Calculated properties

TiNbGaC (P-6m2), neutral Ga vacancy (next to 6 Ga and 6 Ti), 32-atom cell by DFT-r2SCAN => average DOS within approximately ±0.4 eV of the Fermi level 0.387 states/eV per atom
PtGaSi (F-43m), neutral Si-on-Ga antisite defect, 48-atom cell by DFT-PBEsol (remark: doubtful) => average DOS within approximately ±0.4 eV of the Fermi level 0.370 states/eV per atom
RuCoGaGe (F-43m) by SevenNet-0 (machine-learned potential) => lowest optical phonon frequency at Γ (imaginary shown as negative) -33.81 cm^-1
β-Mn-type Mo3Al2C, Ge substituting for C, 1 in 4 by DFT-r2SCAN => substitution energy 2.05 eV
InAl2AsSb2 (Imm2), (010) surface, 6.5 Å film by TASK => CBM depth below vacuum 4.59 eV
Fe6Pt2PdNi (P4mm), Ru substituting for Fe (site 1 of 6), 8.33% Ru by DFT-PBEsol (remark: doubtful) => average DOS within approximately ±0.4 eV of the Fermi level 0.972 states/eV per atom, spin polarisation of the electronic states near the Fermi level -18.11 %, net spin magnetization integrated over the cell 25.45 μB, largest local spin magnetic moment μ_spin 2.854 μB
TlNO2 (thallium nitrite) (P3121) by r2SCAN+rVV10 => calculated bandgap 2.05 eV
Lu2ScAlO6 (R3), Pb substituting for Sc, 1 in 4 by DFT (LDA) (remark: doubtful: it includes the strain energy of another functional's geometry) => substitution energy 7.78 eV
CsAgSnCl6 (P312) by DFT-r2SCAN => calculated maximum gap around the Fermi energy 2.305 eV, calculated electronic gap between occupied and empty levels 2.305 eV
Ga5N3As2 (C2) by DFT-PBEsol => electron effective mass m* 0.06 mₑ
Mg3Pd2AuGa3 (P-62m), In substituting for Mg, 1 in 9 by OFR2 (remark: doubtful) => average DOS within approximately ±0.4 eV of the Fermi level 0.293 states/eV per atom
ZrNiSi (Imm2), (100) surface, 3.9 Å film by DFT (LDA) => work function Φ 4.54 eV
PtAu4Ag (Cmmm), neutral Au-on-Pt antisite defect, 36-atom cell by DFT-r2SCAN => average DOS within approximately ±0.4 eV of the Fermi level 0.273 states/eV per atom
Cu2PtNiAl4 (P4/mmm) by DFT-PBEsol => average volume per atom 12.9 A^3/atom
LaZn5Ga2 (Immm), Sn substituting for Ga, 1 in 8 by DFT-r2SCAN => substitution energy 0.55 eV
ordered Hg0.8Zn0.2Se0.4Te0.6 (11-20) surface (R3m), 4.4 Å film by DFT-HSE06 => calculated bandgap 2.10 eV
Mn2CoAl (F-43m), Au substituting for Co, 12.5% Au by SOGGA11 (remark: doubtful: the moment doesn't fit the electron count, so bands are partly filled on this k-mesh) => net spin magnetization integrated over the cell 17.66 μB, largest local spin magnetic moment μ_spin 2.627 μB
HfCoNiGa (F-43m) by DFT-PBEsol => spin polarisation of the electronic states near the Fermi level -18.65 %
LaCoNiP2 (I-4m2), (100) surface, 5.7 Å film by BEEF-vdW => average DOS within approximately ±0.2 eV of the Fermi level 0.521 states/eV per atom
InSbO3 (R3m), (11-20) surface, 5.9 Å film by DFT-r2SCAN (remark: doubtful: it includes the strain energy of another functional's geometry) => specific surface energy 0.97 J/m2
L12 CrPt3 (311) surface, 5.8 Å film by DFT-PBEsol => work function Φ 5.06 eV
Mg2CuAl, (0001) surface slab, about 13 Å thick (on the ordered crystal's own axes), with Ca for the outermost Mg by DFT-HSE06 => calculated bandgap 0.00 eV
IrCo2Al4 (R-3m), (0001) surface, 6.5 Å film by DFT-HSE06 => work function Φ 4.35 eV
ScInGe2O7 (C2), neutral O vacancy defect (site 1 of 4), 33-atom cell by DD-RSH-CAM => calculated maximum gap around the Fermi energy 4.767 eV, calculated electronic gap between occupied and empty levels 4.767 eV
orthorhombic BaCu2Se2 (001) surface, 16.0 Å film by HSE12s => CBM depth below vacuum 1.86 eV
Ru2IrCuAl2 (P4/mmm), Mo substituting for Ru, 1 in 8 by r2SCAN-L => average DOS within approximately ±0.4 eV of the Fermi level 0.787 states/eV per atom
Sr4PbS5 (100) surface (I4/mmm), 8.4 Å film by HISS => calculated bandgap 2.90 eV
Ti3VRh4 (I4/mmm) by DFT-r2SCAN => magnetization M 0.33 μ_B/atom
Cd2Zn2Hg2S3Se3 (Cm) by DFT-PBEsol => average volume per atom 24.7 A^3/atom
Mg3Ir2CuIn3 (P-62m), Ca substituting for Mg, 1 in 9 by r2SCAN+SOC => substitution energy -0.10 eV
MoPt8 (I4/mmm) by DFT-r2SCAN => calculated bandgap 0.00 eV
spinel magnesium orthosilicate, Co substituting for Mg, 1 in 16 by PBEsol+SOC => net spin magnetization integrated over the cell 2.997 μB, largest local spin magnetic moment μ_spin 2.517 μB, maximum absolute local orbital moment 0.779 μB